DFT results

Compound & System & Functional & Remark & Result \\
\hline
hydroxylated monoclinic HfO$_{2}$(-111) with terminal and bridging OH densities of 2.3 and 2.3 nm⁻² respectively & band of the Mo-Cl stretch of Cl bonded to Mo (mixed with the Hf-O stretch of O bonded to Hf and Mo; Hf-O stretch of OH bonded to two Hf; 2 modes per cell) at the reacting site after the step O-H* + MoO2Cl2 → O-MoO2Cl* + HCl, 1.3 nm² supercell & r2SCAN+rVV10 & the product may have lower forms; less sure, as it couples to atoms that were held & relative contribution of the named vibration to the band 43 % \\
YAG (Y$_{3}$Al$_{5}$O$_{12}$) & Au interstitial (Au$_{i}$) & DD-RSH-CAM & a lower state may be missing; a further charge may be stable; this method missed its lab check & lower end of the stable charge-state range -1 e \\